{"formula": "CsCdClI2", "sg": "Pmmm", "xc": "PBE", "density [g/cm³]": 4.520, "mean distance to the nearest neighbour [Å]": 3.090, "lattice constant a [Å]": 4.493, "lattice constant b [Å]": 5.292, "lattice constant c [Å]": 8.259, "mean distance from the Cd site to its 2 nearest neighbours [Å]": 2.646}
{"formula": "HfZrTi2N4", "sg": "Pmm2", "xc": "PBEsol", "calculated band gap [eV]": 0.00}
{"formula": "Sn₂CGe", "sg": "R3m, No. 160", "case": "uniaxially strained by +1% along [11̄00]", "xc": "MACE-MPA-0 (machine-learned potential)", "energy relative to the unstrained cell [meV/atom]": 0.465, "uniaxial stress, positive in tension [GPa]": 0.677}
{"formula": "WSSe", "case": "free-standing 2D crystal, isotropic in-plane strain of +3%", "xc": "PBE0@PBE", "remark": "doubtful", "electron affinity [eV]": 3.18}
{"formula": "yttrium titanium oxide Y₃TiO₆", "sg": "P6̄2m, No. 189", "case": "biaxial ε∥ = +2%, (0001) plane", "xc": "r2SCAN", "net magnetic moment [μB/atom]": 0.08}
{"formula": "VMoGe₂Si₂", "sg": "F222, No. 22", "xc": "PBEsol", "remark": "doubtful: it includes the strain energy of another functional's geometry", "formation energy [eV/atom]": -0.33}
{"formula": "magnesium yttrium niobium oxide Mg₂YNbO₆", "sg": "Cc, No. 9", "xc": "r2SCAN+rVV10", "hole mass (harmonic mean over directions) [m_e]": 3.997}
{"formula": "Al6PAs3Sb2", "sg": "Pmm2", "case": "-1.2% uniaxial strain along [010]", "xc": "LDA", "lattice constant a [Å]": 4.040, "lattice constant b [Å]": 4.090, "lattice constant c [Å]": 17.35, "density [g/cm³]": 3.831, "mean distance to the nearest neighbour [Å]": 2.477, "shortest distance from Al to its first shell of neighbours [Å]": 2.397}
{"formula": "magnesium zinc tin oxide MgZnSn₂O₆", "sg": "Cm, No. 8", "xc": "PBEsol", "remark": "doubtful", "hole mass (harmonic mean over directions) [m_e]": 3.342}
{"formula": "CuPt-ordered In₂PAs", "case": "biaxial ε∥ = +2%, (0001) plane", "xc": "PBEsol", "strain normal to the (0001) plane [%]": -1.196}
{"formula": "Al₂CS", "sg": "R3m, No. 160", "xc": "PET-OMAD-S (machine-learned potential)", "shear modulus (Hill average) [GPa]": 61.37, "Young's modulus (Hill average) [GPa]": 152.5, "elastic constant C11 [GPa]": 218.7, "elastic constant C12 [GPa]": 65.45, "elastic constant C13 [GPa]": 38.08, "elastic constant C33 [GPa]": 177.7}
{"formula": "palladium nickel zinc antimonide PdNi₂ZnSb₄", "sg": "P2/m, No. 10", "case": "biaxial ε∥ = -1.5%, (100) plane", "xc": "MACE-MPA-0 (machine-learned potential)", "volume [Å³/atom]": 19.4}
{"formula": "KAsO₂", "sg": "R3̄m, No. 166", "xc": "PW91", "mean electron effective mass [m_e]": 0.35}
{"formula": "half-Heusler TaFeSb", "xc": "MACE-MPA-0 (machine-learned potential)", "bulk modulus [GPa]": 226}
{"formula": "Ga2AlP2As", "sg": "P3m1", "xc": "MACE-MPA-0+D3(BJ) (machine-learned potential)", "shear modulus (Hill average) [GPa]": 40.98, "Young's modulus (Hill average) [GPa]": 106.4, "elastic constant C11 [GPa]": 154.0, "elastic constant C12 [GPa]": 61.91, "elastic constant C13 [GPa]": 50.46, "elastic constant C33 [GPa]": 158.9}
{"formula": "Mo₂SeTe₃", "case": "free-standing 2D crystal, isotropic in-plane strain of +0.75%", "xc": "PBE+D3(BJ)", "mean distance to the nearest neighbour [Å]": 2.658, "height between the outermost atoms [Å]": 10.34, "shortest distance from Te to its first shell of neighbours [Å]": 2.692, "longest distance from Te to its first shell of neighbours [Å]": 2.832}
{"formula": "SrGa₂ intermetallic", "sg": "P6/mmm, No. 191", "case": "uniaxially strained by -3% along [11̄00]", "xc": "PET-MAD-S 1.6 (machine-learned potential)", "lowest optical phonon at the zone centre (negative if imaginary) [cm⁻¹]": 92.29}
{"formula": "CdI2-type HfSe₂", "xc": "HSEsol", "calculated band gap [eV]": 0.84, "experiment": "band gap = 1.13 eV"}
{"formula": "potassium scandium titanium oxide KScTi₂O₆", "sg": "Pmm2, No. 25", "xc": "PBEsol", "volume [Å³/atom]": 12.3}
{"formula": "InI", "case": "sheet", "xc": "PBE", "lattice constant a [Å]": 4.941, "mean distance to the nearest neighbour [Å]": 3.239, "height between the outermost atoms [Å]": 3.444}
{"formula": "magnesium aluminum tin oxide MgAl₂SnO₆", "sg": "R32, No. 155", "xc": "r2SCAN", "hole mass (harmonic mean over directions) [m_e]": 0.754}
{"formula": "CoAuCu intermetallic", "sg": "P3m1, No. 156", "xc": "EAM (force field)", "bulk modulus [GPa]": 147}
{"formula": "hcp Sc", "case": "under 3 GPa pressure", "xc": "revPBE", "density of states within about 0.2 eV of the Fermi level [states/eV per atom]": 1.960, "mean Fermi velocity [10⁵ m/s]": 2.362}
{"formula": "SnHfSi₂O₈", "sg": "Pmmm, No. 47", "xc": "RPBE", "mean electron effective mass [m_e]": 0.28}